Calculated properties

Within HSE06, hexagonal Sn8Co (P-62m) is found to have a calculated band gap of 0.00 eV. tetragonal Pt2ZrSi2 (P4/nmm) was studied in PBEsol, where its bulk modulus equals 197 GPa. Te on the Se site (next to 1 Nb and 2 Zr) in a sheet of NbZr2Se6 (1 of 18 replaced) was studied in r2SCAN+D3(BJ)-ATM, where its work function equals 5.13 eV. Within PBEsol, tetragonal TaTe4 (P4/mcc) is found to have a formation energy of -0.27 eV per atom. Within EAM (force field), tetragonal Pt4Ni4Fe (I4/mmm) is found to have a bulk modulus of 201 GPa. Within AM05, tetragonal Au8Ir (I4/mmm) is found to have a density of states within about 0.4 eV of the Fermi level of 0.576 states/eV per atom. A neutral Sc monovacancy in Cu3Au-type InSc3 (supercell of 32 atoms) was studied in LDA, where its density of states within about 0.4 eV of the Fermi level equals 1.366 states/eV per atom. Within r2SCAN+D3(BJ), a neutral Mg monovacancy (site 2 of 2) in monoclinic ZnSn3Mg2O6 (Pm) (supercell of 24 atoms) is found to have a mean outward shift of the defect site's first shell of neighbours of 0.116 Å and a largest shift of a host atom of 0.430 Å. A neutral S-on-Sn antisite in tetragonal SnZnCu2S4 (P-42c) (supercell of 32 atoms) was studied in PBEsol, where its calculated gap between filled and empty levels equals 0.000 eV. Br substituting for Cl in MgInCl3 (Pm-3m) (1 in 24) was studied in r2SCAN, where its lattice constant a equals 4.988 Å. Within r2SCAN+D3(BJ), the (11-20) surface of RbLiGeF6 (P312) (5.2 Å film) is found to have a calculated smallest direct gap of 7.260 eV. orthorhombic ordered Cd0.6Hg0.4Te (Imm2) was studied in r2SCAN, where its volume equals 35.4 Å³ per atom. A (001) slab of orthorhombic CuPd2Zr (Pmmn) (slab thickness = 9.7 Å) was studied in r2SCAN, where its mean distance to the nearest neighbour equals 2.677 Å, its distance between the film's outermost nuclei equals 7.745 Å and its shortest distance between two atoms equals 2.634 Å. A (110) slab of cubic CuPdYLa (F-43m) (slab thickness = 10.0 Å) was studied in LDA (remark: doubtful), where its density of states within about 0.2 eV of the Fermi level equals 0.797 states/eV per atom. A (10-10) slab of trigonal Co5Fe (P-3m1) (slab thickness = 13.6 Å) was studied in PBEsol (remark: doubtful: the cells may differ in a second way, such as a distortion that only some of them made, so their differences needn't come from the stated change), where its density of states within about 0.2 eV of the Fermi level equals 1.080 states/eV per atom, its spin polarisation near the Fermi level equals -45.09 % and its largest spin moment on one atom equals 2.479 μB. Within LDA, Si on the P site (next to 1 B) in orthorhombic Ga2B3P5 (Imm2) (1 of 15 replaced) (remark: doubtful: it includes the strain energy of another functional's geometry) is found to have a substitution energy of 1.27 eV. Within PBEsol+DMFT, tetragonal Co2CsSe2 (I4/mmm) is found to have a largest lasting moment of a d shell in the paramagnet of 1.717 μB and a largest instantaneous moment of a d shell of 1.964 μB. orthorhombic GaZr2Y (Cmcm) was studied in rMS-RPBEl (remark: doubtful: it includes the strain energy of another functional's geometry), where its formation energy equals -0.35 eV per atom. TiAg2 (P6/mmm) was studied in PBEsol, where its calculated band gap equals 0.00 eV. Within optB88-vdW, a (10-11) slab of rhombohedral Al2La2Se (R-3m) (slab thickness = 14.9 Å) is found to have a calculated band gap of 0.00 eV. A neutral Al monovacancy (next to 6 Al, 6 Ni and 2 Pt) in tetragonal Al4Ni3Pt (I4/mmm) (32-atom supercell, referenced to the pure elements) was studied in r2SCAN+SOC (remark: doubtful: it includes the strain energy of another functional's geometry), where its formation energy equals 2.39 eV. Within r2SCAN, monoclinic RhIrSr2O8 (C2) is found to have a formation energy of -1.51 eV per atom. HgBa2CuO4 (P4/mmm) was studied in r2SCAN, where its volume equals 18.2 Å³ per atom. Within LDA, a (010) slab of orthorhombic ordered Ge2.5Si1.5C (Imm2) (slab thickness = 5.4 Å) is found to have a density of states within about 0.2 eV of the Fermi level of 0.266 states/eV per atom.